First-principles data

Crystal  Symmetry  Case  Theory  Remark  Result  measured
TaMo10  C2/m  (110) surface, 12.4 Å film  optPBE-vdW  doubtful: it includes the strain energy of another functional's geometry  surface energy per unit area 3.14 J m⁻²  -
trigonal Cs3Cl2Br  P-3m1  S_Br, 1 of 4 replaced  TPSS  -  total spin moment per cell 1 Bohr magnetons; maximum local spin moment 0.851 Bohr magnetons  -
Rh2O3(II)-type Fe2O3  Pbcn  -  PBEsol  doubtful  formation energy from the elements -1.26 eV/atom  Fe2O3 (R-3c): formation enthalpy -825.5 kJ/mol (298 K)
Mg2InBi  Pmmn  (100) surface, 10.6 Å film  LDA  doubtful: it includes the strain energy of another functional's geometry  surface energy per unit area 0.41 J m⁻²  -
Hf8InGa3C4  Imm2  -  r2SCAN  -  electronic density of states near the Fermi level (within about 0.4 eV) 0.281 states/eV per atom; enthalpy of mixing ΔH_mix from the P63/mmc end members Hf2GaC and Hf2InC 7.046 meV/atom  -
monoclinic ordered NbAs0.25P0.75  Pm  neutral V_Nb (site 6 of 8), 32-atom simulation cell, with respect to the elemental phases  vdW-DF2  doubtful: it includes the strain energy of another functional's geometry  ΔEf 2.84 eV  -
tetragonal CaNbIr2Al  I-4m2  Sn_Al, 1 of 5 replaced  PBEsol  -  substitution energy 0.85 eV  -
stannite Cu2CdGeSe4  -  Sc_Cd, 1 of 5 replaced  r2SCAN+D3(BJ)  -  total spin moment per cell 0.926 Bohr magnetons; maximum local spin moment 0.298 Bohr magnetons  -
trigonal Fe7GaAl4  P-3m1  Zn_Al (next to 1 Al, 10 Fe and 3 Ga), 1 of 12 replaced  PBEsol+DMFT  -  largest long-lived d-shell local moment in the paramagnetic state 1.393 Bohr magnetons; largest instantaneous d-shell moment m_inst 2.142 Bohr magnetons  -
monoclinic CdAl4SbAs3Se  Pm  -  r2SCAN  -  absorption edge at α = 10 μm⁻¹ 2.860 eV; reflectivity at 589 nm 29.01 %; n at 589 nm 3.333; imaginary part of the refractive index at 589 nm 0.066; n at 193 nm 1.445; imaginary part of the refractive index at 193 nm 2.481  -
monoclinic ordered Hf0.625Ti0.375C  Cm  N_C (site 4 of 8), 1 of 24 replaced  HSE06  -  electronic density of states near the Fermi level (within about 0.4 eV) 0.099 states/eV per atom  -
IrRh3P8  P1  -  SevenNet-l3i5 (machine-learned potential)  -  GH 42.28 GPa; Young's modulus E in the Hill approximation 116.9 GPa; maximum zone-centre phonon frequency ω_max of the modelled cell 439.8 cm^-1; enthalpy of mixing ΔH_mix from the P21/c end members RhP2 and IrP2 -2.128 meV/atom; ν (Hill average) 0.382; isotropic aggregate VP 5.740 km s⁻¹  -
Ru3Ga2Al  -  (010) film, ~13 Å slab cut parallel to {110} of the cubic parent structure, with Ge occupying the outermost Ga sites  HSE06  -  workfunction 4.64 eV  -
ScRu2Ga2  P4/mbm  (100) surface, 3.5 Å film  PBEsol  -  electronic density of states near the Fermi level (within about 0.2 eV) 0.575 states/eV per atom  -
rhombohedral CaCdC2O6  R-3  -  PBEsol  -  calculated widest band gap in the vicinity of the Fermi level 3.583 eV; calculated E_gap (HOMO-LUMO) 3.583 eV  -
monoclinic MgTa3Fe8  Cm  -  r2SCAN  -  unit-cell parameter a 8.381 Å; b 4.839 Å; c 8.395 Å  -
rhombohedral TiV3O6  R3m  Mg_V (site 1 of 3), 1 of 9 replaced  r2SCAN+rVV10  doubtful: the cells may be in different spin or electronic states, so their differences needn't come from the stated change  electronic density of states near the Fermi level (within about 0.4 eV) 0.344 states/eV per atom  -
hexagonal IrPd5  P-6m2  -  PBEsol  -  c33 335.6 GPa; c44 41.72 GPa; ν (Hill average) 0.382; isotropic aggregate VP 4.692 km s⁻¹; polycrystalline shear wave velocity 2.049 km s⁻¹; Debye temperature (elastic) 282.4 K  -
rhombohedral Hf2TaS3Se3  R3  sheet, 2 monolayers  HSEsol+SOC  -  electronic density of states near the Fermi level (within about 0.2 eV) 0.338 states/eV per atom  -
rhombohedral Ca2Pt3Sn  R-3m  Ni_Pt, 1 of 12 replaced  r2SCAN  -  electronic density of states near the Fermi level (within about 0.4 eV) 0.437 states/eV per atom  -
3R-LiTiS2  R-3m  Br_S, with 12.5% bromine  r2SCAN  -  unit-cell parameter a 3.511 Å; c 18.52 Å; average distance from the dopant site to its 6 nearest neighbors 2.719 Å; volumetric strain based on volume per atom 3.482 %  -
tetragonal CsMg2Zn2As3  P-4m2  neutral V_Cs, 32-atom simulation cell, with respect to the elemental phases  HSE06  doubtful: it includes the strain energy of another functional's geometry  ΔEf 2.96 eV  -
monoclinic Sr2Cu2BiSb  C2/m  -  HSEsol  -  enthalpy of mixing ΔH_mix from the P63/mmc end members SrCuBi and SrCuSb 1.058 meV/atom  -
Pb2O3  Pnma  (001) surface, 11.7 Å film  HSE06  doubtful: the cells may differ in a second way, such as a distortion that only some of them made, so their differences needn't come from the stated change  calculated band gap Eg 2.12 eV  -